Calculated properties

trigonal KPtAgH6 (space group #149)
functional: r2SCAN
mean electron mass: 0.81 electron masses

orthorhombic AgScSnS3 (space group #63)
functional: r2SCAN
mean electron mass: 0.63 electron masses

rhombohedral AgBi2VO6 (space group #146)
functional: r2SCAN
mean electron mass: 2.30 electron masses

Na3PuS4 (space group P2/c)
functional: r2SCAN
mean electron mass: 3.70 electron masses

Rb2BaCr2O8 (space group R-3m)
functional: r2SCAN
mean electron mass: 4.60 electron masses

trigonal LiAgTiF6 (space group #163)
functional: r2SCAN
mean electron mass: 21.00 electron masses

Be2V2O7 (space group C2/c)
functional: r2SCAN
mean electron mass: 9.20 electron masses

rhombohedral Cr2VMoO6 (space group #146)
functional: r²SCAN+U
mean electron mass: 8.40 electron masses

La3SbO7 (space group Cmcm)
functional: r2SCAN
mean electron mass: 0.71 electron masses

monoclinic SrCa2MnCl8 (space group #10)
functional: r²SCAN+U+rVV10
mean electron mass: 3.80 electron masses

RbCaMnCl6 (space group C2)
functional: r²SCAN+U+rVV10
mean electron mass: 13.00 electron masses

Na6Cl5F (space group C2/m)
functional: r2SCAN
mean electron mass: 0.45 electron masses

monoclinic KAlWO5 (space group #15)
functional: r2SCAN
mean electron mass: 1.90 electron masses

tetragonal BaCdCl4 (space group #125)
functional: r²SCAN+rVV10
mean electron mass: 0.54 electron masses

monoclinic Rb2TiI4Br2 (space group #12)
functional: r²SCAN+rVV10
mean electron mass: 2.90 electron masses

monoclinic C12H9I2N3Pb (space group #9)
functional: r²SCAN+rVV10
mean electron mass: 3.10 electron masses

MgTi2O5 (space group Cmc21)
functional: r2SCAN
mean electron mass: 2.30 electron masses

triclinic CsRbSnTe3 (space group #2)
functional: r²SCAN+rVV10
mean electron mass: 1.30 electron masses

triclinic ZnS2O7 (space group #2)
functional: r2SCAN
mean electron mass: 0.57 electron masses

orthorhombic V2O3F (space group #63)
functional: r²SCAN+U
mean electron mass: 1.80 electron masses

orthorhombic InSe (space group #58)
functional: r²SCAN+rVV10
mean electron mass: 0.21 electron masses
experiment: InSe (phase not stated): electron mass 0.143 m_e

FrVBr3 (space group P63/mmc)
functional: r²SCAN+U+rVV10
mean electron mass: 4.30 electron masses

rhombohedral KCmSe2 (space group #166)
functional: r²SCAN+rVV10
mean electron mass: 0.83 electron masses

orthorhombic Rb2NpO3 (space group #36)
functional: r2SCAN
mean electron mass: 7.70 electron masses

monoclinic Rb3U2NpTe6 (space group #12)
functional: r²SCAN+rVV10
mean electron mass: 0.60 electron masses

triclinic C9H21CuIN3 (space group #2)
functional: r²SCAN+rVV10
mean electron mass: 2.20 electron masses

tetragonal La2Zr2O5Se2 (space group #139)
functional: r2SCAN
mean electron mass: 0.80 electron masses

monoclinic BaPrAlSe4 (space group #11)
functional: r²SCAN+rVV10
mean electron mass: 0.58 electron masses

monoclinic Ca2CoTaO6 (space group #11)
functional: r²SCAN+U
mean electron mass: 25.00 electron masses

Co6OF11 (space group Amm2)
functional: r²SCAN+U
mean electron mass: 14.00 electron masses

rhombohedral TlSbTeSe (space group #160)
functional: r²SCAN+rVV10
mean electron mass: 0.12 electron masses

monoclinic CsAgCaBr4 (space group #11)
functional: r²SCAN+rVV10
mean electron mass: 0.40 electron masses